First-principles data

With PET-MAD-S 1.6 (machine-learned potential), we obtain for GaInSe2 in R3m, No. 160 a shear modulus (Hill average) of 15.87 GPa, a Young's modulus (Hill average) of 40.05 GPa, an elastic constant C11 of 69.80 GPa, an elastic constant C12 of 30.03 GPa, an elastic constant C13 of 9.46 GPa and an elastic constant C33 of 36.51 GPa. Calculations on CuGaIr2 in Fm-3m, No. 225 with HSE06 yield an elastic constant C44 of 137.1 GPa, a Poisson's ratio (Hill average) of 0.313, a longitudinal speed of sound in a polycrystal of 4.944 km/s, a transverse speed of sound in a polycrystal of 2.578 km/s and an elastic Debye temperature of 362.3 K. With LDA, we obtain for LiO6Rb in C2/m, No. 12 (remark: doubtful: it includes the strain energy of another functional's geometry) an energy of formation of -0.83 eV/atom. Calculations on I6Pb2Zn in C2/m, No. 12 with mBJ yield a hole mass (harmonic mean over directions) of 0.873 m_e. Calculations on O4SiSn in Cmmm, No. 65 (uniaxial strain ε = +1% along [001]) with PET-OMat-S (machine-learned potential) yield an energy relative to the unstrained cell of 1.006 meV/atom and a uniaxial stress, positive in tension of 3.213 GPa. With N12, we obtain for H6KRuY in F-43m, No. 216 a lowest optical phonon at the zone centre (negative if imaginary) of 117.2 cm⁻¹, a mean electronic relative permittivity of 5.300, a long-wavelength refractive index (mean over directions) of 2.302 and a birefringence (extraordinary less ordinary index) of 0.000. Calculations on CoPdSn2 in P-3m1 with r2SCAN yield a resistivity times mean free path, ρλ (in the basal plane) of 7.434 10⁻¹⁶ Ω m² and a resistivity times mean free path, ρλ (along c) of 20.77 10⁻¹⁶ Ω m². Calculations on cesium orthoborate in P63/m, No. 176 with PBEsol (remark: doubtful) yield a static permittivity of 5.8. With HSEsol, we obtain for PbCd2SeTe2 in Cm (+0.75% uniaxial strain along [010]) a calculated smallest direct gap of 2.052 eV. Calculations on AlIn4P4Sb in Imm2, No. 44 (uniaxial strain ε = -0.75% along [010]) with HSE06 yield a longest distance from P to its first shell of neighbours of 2.567 Å and a mean transverse strain of 0.203 %. Calculations on HfZrZn in P63/mmc with HSE06 yield a density of states within about 0.2 eV of the Fermi level of 1.067 states/eV per atom. Calculations on F6HfKNa in P312, No. 149 with SevenNet-0 (machine-learned potential) yield a bulk modulus of 21 GPa.